* an O vacancy near the interface of amorphous HfO2 on monolayer WSe2, 4.6 Å into the amorphous HfO2 from interface 1, at a site bonded to 4 Hf: TASK (remark: one site in one model; one charge is only metastable; the same calculation in HSE06 missed its lab check) (+1/0) charge transition level above the VBM of monolayer WSe2 1.62 eV